Calculated properties

formula; system; theory; remark; solute binding energy relative to a substitutional site in bulk NiAl, negative if bound [eV]
substitutional P on the Al sublattice at the NiAl(110)/N-terminated wurtzite AlN(000-1) coincidence interface; substituting for Al 2.8 Å from the interface plane, one solute atom per 0.93 nm², matched at 8:11 surface cells, rotated by 12.4°, AlN strained by 3.7% and -2.7%; r2SCAN meta-GGA; "not checked against measurements; an idealized interface, with no sites tried inside the AlN"; -0.77